DFT results

At the r2SCAN with HSE06 band edges level, a Ca-on-Pr substitution in Pr₂(HPO₃)₃·H₂O [P2₁/c] (4e (0.09, 0.21, 0.46)) (remark: further charges may be stable; 4f levels left out) shows a transition level above valence band (0/-1) of 1.77 eV and a transition level below conduction band (0/-1) of 5.66 eV. According to r²SCAN, the (001) face of ZrCrSi [Pnma] (Zr termination above Si) has a surface energy of 2.35 J/m2. According to HSE, Zr on Si's site next to interstitial Li in α-quartz SiO2 [P3221] has a binding energy (positive if they attract) (Fermi level at the valence band's top) of 0.13 eV, a binding energy (positive if they attract) (Fermi level at mid-gap) of 0.13 eV and a binding energy (positive if they attract) (between neutral defects) of 1.41 eV. At the r2SCAN with HSE06 band edges level, Zr vacancy in KCuZrS3 [Cmcm] (in the growth that favours it most) shows a formation energy with Fermi level in mid gap of 1.64 eV.